{"formula": "SiC", "sg": "P4₂/mnm", "case": "+0.8% equibiaxial strain in (001)", "xc": "DFT (r2SCAN)", "out-of-plane strain ε_⊥ for the (001) orientation [%]": -0.232}
{"formula": "ordered Mg₀.₄Zn₀.₆O", "sg": "I4/mmm", "case": "+1% equibiaxial strain in (001)", "xc": "DFT (r2SCAN)", "out-of-plane strain ε_⊥ for the (001) orientation [%]": -0.912}
{"formula": "ordered CuIn₀.₅Ga₀.₅Te₂", "sg": "I-42m", "case": "+1.5% equibiaxial strain in (001)", "xc": "DFT (r2SCAN)", "out-of-plane strain ε_⊥ for the (001) orientation [%]": -1.729}
{"formula": "ordered CuIn₀.₅Al₀.₅Se₂", "sg": "I-4", "case": "+0.75% equibiaxial strain in (001)", "xc": "hybrid DFT (HSE06)", "out-of-plane strain ε_⊥ for the (001) orientation [%]": -0.919}